Q: What does optB88-vdW//r2SCAN+rVV10 give for tricarbonyl(trimethylenemethane)ruthenium adsorbed on a full inhibitor layer of butylphosphonic acid (bound by BuPO3H2 → PC4H10O3* + ½ H2; 5.6 per nm²), less one molecule per cell, on bare TiN(100) (1.78 nm² cell) (remark: not checked against measurements)?
A: The molecular adsorption energy (negative if bound) is -0.69 eV.

Q: What does r2SCAN on HSE06 geometries give for a nearest-neighbor N_i–N_i pair in gallium mononitride (charge +1, spin 1/2, about C1 symmetry, nucleus: Ga with 4 N at 1.85 to 2.01 Å and 2 Ga at 2.72 to 2.73 Å, 1.85 Å from the atom with the most spin) (remark: the isotropic part lacks core polarization; in a test radical the isotropic part was over 25% off the all-electron value)?
A: The isotropic ⁶⁹Ga hyperfine coupling a is 51.4 MHz and the axial ⁶⁹Ga hyperfine coupling b (A∥ = a + 2b) is 3.64 MHz.

Task: estimate the DFT (PBEsol) result for wurtzite-type ZnO with calcium substituted on 4.17% of the cation sites (stress-free, Zn46Ca2O48 SQS supercell, one configuration) (remark: not checked against measurements).
Answer: electromechanical coupling kt² 8.0 %

Q: What does scalar-relativistic LDA give for a pair of neutral Li and Cu atoms in vacuum (lowest state found, E(AB) − E(A) − E(B)) (remark: not checked against measurements)?
A: The interaction energy (0.7 Å apart) is 62.29 eV, the interaction energy (0.8 Å apart) is 36.11 eV, the interaction energy (0.9 Å apart) is 21.16 eV, the interaction energy (1 Å apart) is 12.54 eV, the interaction energy (1.1 Å apart) is 7.413 eV and the interaction energy (1.2 Å apart) is 4.220 eV.

Q: What does ωB97M-V//ωB97X-D3(BJ) give for an intermediate formed when RhF6 undergoes gas-phase ligand exchange with SiH2Cl2 to yield RhClF5 and SiH2ClF (quartet, whose only reacting bonds are the old Rh-F and the new Si-F, off the path) (remark: not checked against measurements)?
A: The enthalpy at 298 K relative to the separated reactants is -116.6 kJ/mol.

Q: What does r2SCAN meta-GGA give for Ir Σ5 (001) twist GB (fcc) with N (solute coverage of one atom per 0.74 nm²) (remark: only its sign was checked against measurements)?
A: The Rice-Wang change in the work of separation per solute atom (negative if embrittling) (solute left where the cleavage finds it) is -2.11 eV and the change in the work of separation per area (solute left where the cleavage finds it) is -0.46 J/m².

Q: What does transition-state theory on ωB97M-V//PBE0-D3(BJ) give for the gas-phase reaction W(O)HCl3 → WOCl2 + HCl (remark: not checked against measurements; the products need a change of spin)?
A: The log10 of the high-pressure rate constant in s⁻¹ (200 °C) is -3.8, the log10 of the high-pressure rate constant in s⁻¹ (300 °C) is -0.6 and the log10 of the high-pressure rate constant in s⁻¹ (400 °C) is 1.6.

Q: What does transition-state theory on r2SCAN+rVV10 give for the reaction Si-O + HF → Si-F + H-O of one molecule with one Si-O bond in phosphosilicate glass (P/Si molar ratio 0.125, simulated as Si32P4O74) (for one 1.63 Å Si–O bond chosen for its low-energy transition state, attacked Si coordinated by 4 O, leaving O by 2 Si, Si–O–Si angle 127°) (remark: not checked against measurements; the glass is a bond-switching model; no tunnelling or back reaction)?
A: The log10 of the prefactor in s⁻¹ (including the zero-point term, 900 °C) is 12.1.

Task: estimate the transition-state theory on ωB97M-V//r2SCAN+rVV10 result for the reaction O-H* + Mo(MeCp)(CO)2(NO) → O-Mo(CO)2(NO)* + MeCpH (Mo(MeCp)(CO)2(NO) = dicarbonyl(methylcyclopentadienyl)(nitrosyl)molybdenum) at a full inhibitor layer of acetylacetone (enol) (bound by Hacac + OH* → C5H7O2* + H2O; 3.6 per nm²), less one molecule per cell, on a-Al2O3 with a surface OH coverage of 7.2 per nm² (1.11 nm² supercell, gas pressure 10 Pa) (remark: not checked against measurements; one patch of a glass that a learned potential made; the slab has a lower form; with estimated vibrations).
Answer: Arrhenius activation energy of the reaction from the adsorbed state (250 °C) 1.97 eV, log10 of the rate constant of the reaction from the adsorbed state in s⁻¹ (250 °C) -7.2, log10 of the reverse rate constant in s⁻¹ (250 °C) 7.6 and log10 of the reaction probability per collision (250 °C) -19.1

Task: estimate the r2SCAN meta-GGA result for Zr substituting for Ni at the Σ5 (210)[001] symmetric tilt grain boundary in NiAl with the CsCl structure (solute swapped for a Ni atom 2.7 Å from the plane of the boundary, one per 0.73 nm² of boundary area) (remark: not checked against measurements; a lower, rearranged form isn't counted).
Answer: segregation energy from a substitutional site in bulk NiAl (negative if bound) -1.36 eV

Task: estimate the r2SCAN with semicore states result for an O atom (bonded to 1 In, 1 Ga and 1 Zn at 1.84 to 2.16 Å) in reduced-density amorphous InGaZnO4 (ρ = 5.53 g cm⁻³) (defect-free, melt-quenched sample 1) (remark: such values missed their lab check; a learned potential made the glass).
Answer: quadrupole coupling C_Q of ¹⁷O 4.56 MHz

Q: What does r2SCAN molecular dynamics give for one impact of a neutral 6.8 eV Xe atom on bare Pt(111) (incident at 30° from the normal, on a line that passes 2.00 Å from Pt at the top and 1.15 Å from Pt at the top, slab at 0 K, depths below the host's highest atom, negative above it) (remark: one trajectory, not a mean)?
A: The depth of the projectile (at 160.7 fs) is -1.92 Å, the depth of the projectile (at 190.7 fs) is -2.36 Å, the depth of the projectile (at 220.7 fs) is -2.84 Å, the depth of the projectile (at 280.7 fs) is -3.81 Å and the depth of the projectile (at 310.7 fs) is -4.28 Å.

Task: estimate the B2GP-PLYP-D3(BJ)//ωB97X-D3(BJ) result for the gas-phase dissociation Al(NEtMe)3 → Al(NEtMe)2 + NEtMe (remark: not checked against measurements).
Answer: bond dissociation energy at 0 K 3.93 eV

Q: What does ωB97X-D3(BJ) give for the transition state of the gas-phase abstraction MoOCl4 + H → MoOCl3 + HCl (doublet path)?
A: The Mo-Cl distance (breaking bond) is 2.27 Å, the Mo-Cl Mayer bond order (breaking bond) is 1.07, the H-Cl distance (forming bond) is 2.54 Å and the H-Cl Mayer bond order (forming bond) is 0.03.

Task: estimate the scalar-relativistic r2SCAN result for a pair of neutral Cs and Os atoms in vacuum (spin treatment: unrestricted, state: lowest found).
Answer: net number of unpaired spins (0.4 Å apart) 1, net number of unpaired spins (0.45 Å apart) 1, net number of unpaired spins (0.5 Å apart) 1, net number of unpaired spins (0.6 Å apart) 1, net number of unpaired spins (0.7 Å apart) 1 and net number of unpaired spins (0.8 Å apart) 1

Q: What does r2SCAN+rVV10//rev-vdW-DF2 give for a layer of adsorbed CH on the Si-terminated PtSi(011) slab (axes labelled so that b < a < c) (lateral cell area: 1.58 nm²) (remark: not checked against measurements; the surface itself rearranges; may be too high, as it was run without spin; the thin slab's top layer has slid)?
A: The mean formation energy per adsorbate (10.8 per nm², against CH4(g) and H2(g)) is 2.09 eV.